compound, symmetry, method, remark, energy of mixing from HfP2O6F2 and HfP2O6Cl2 in the P-3m1 structure [meV/atom]
HfP2O6ClF, P3m1, SCAN+rVV10, doubtful: the cell and its end members may not have kept one structure, -2.504